Computed values

Crystal	Case	Theory	ΔE_sub [eV]
NiAs-type PtSn	Ag_Sn, sublattice concentration 1/16	PBEsol	1.4